[DFT-PBEsol] Ti3Ta2Ir3O (#193), (10-12)-oriented surface: surface energy per unit area = 2.4 J m⁻²
[DFT-r2SCAN] Ag4SiO4 (P42/n), (111) surface: surface energy per unit area = 0.6 J m⁻²
[DFT-r2SCAN] silicon disulfide (SiS2) (#122), (100)-oriented surface: surface energy per unit area = 0.3 J m⁻²
[DFT-r2SCAN] GeB31CN31 (R3m), (11-20) surface: surface energy per unit area = 2.8 J m⁻²